First-principles data

At the r2SCAN meta-GGA level, orthorhombic MoB₂O₆ [P222₁] shows a G of 23 GPa and a Young modulus of 54 GPa.

According to r2SCAN meta-GGA, hexagonal W₂OsN [P6₃/mmc] has an incompressibility of 390 GPa.

At the r2SCAN+rVV10 level, orthorhombic CsCd₂F₅·2H₂O [Immm] shows a crystal density of 4.79 g/cm3 and an E_coh of 3.61 eV atom⁻¹.

According to r2SCAN meta-GGA, orthorhombic Mo₃GaSi₅ [Fmm2] has a volume of 13.7 Å³ per atom.

At the HSE06 hybrid DFT level, orthorhombic LiGdH₂O [Pnma] shows a calculated direct band gap of 4.54 eV.

According to r2SCAN+U, tetragonal NiW₂O₆ [P4₂/mnm] has a maximum local magnetic moment of 1.63 μB, a magnetisation μ_0M of 0.00 T and an energy advantage of parallel spin alignment over the best alternative arrangement of -2 meV per magnetic atom.

At the r2SCAN meta-GGA level, rhombohedral Mg₃Al₂O₆ [R3̄m] shows a G of 76 GPa and a Young modulus of 183 GPa.

At the r2SCANh level, rhombohedral Zn₅Ti₄Ta₂O₁₈ [R3̄] shows a calculated band gap of 4.56 eV.